First-principles data

crystal; system; functional; remark; result
attack of the F⁻ ion on SiH(SiH3)2–Br (a cluster mimicking halogen-etched silicon) with Si–Br bond cleavage under aqueous conditions; 3 additional explicit H₂O, etchant at 1 mol L⁻¹, associative reaction path; ωB97M-V/SMD//B3LYP-D4; "this method missed its lab check; rough, as its top isn't a saddle"; "activation free energy at 25 °C (largest rise from the reactants or any earlier minimum) 32.4 kJ mol⁻¹; log₁₀(k_TST/s⁻¹) per bond (25 °C, [etchant] = 1 M) 7.1; per-bond log_10(k_TST/L mol⁻¹ s⁻¹) at 25 °C in the dilute limit 7.1"
a 4-atom Cu cluster on β-Si3N4(0001) with 6.0 Si-H and 6.0 NH per nm²; -; r²SCAN+rVV10; "this method missed its lab check; reactions weren't searched for, so a lower one may exist"; energy of the surface-bond-breaking configuration relative to the lowest-energy intact configuration -0.41 eV
InGaZnO4 (amorphous, low density, 4.75 g/cm³); "O atom (bonded to 1 In and 2 Ga; 3.91 Å from the defect) at interstitial H (charge +1; as a hydroxyl; nearest metals Ga at 2.5 Å, In at 2.8 Å, In at 2.9 Å, In at 3.0 Å and In at 3.0 Å)"; r²SCAN; "such values missed their lab check; a learned potential made the glass; includes a lasting rearrangement of the glass"; "C_Q(¹⁷O) 5.22 MHz; electric field gradient asymmetry parameter 0.30"
gaseous Ta(O)H⁺; cation of: hydridooxotantalum; ωB97M-V//ωB97X-D3(BJ); a ground state's spin is unsure; multiplicity of the most stable spin state 2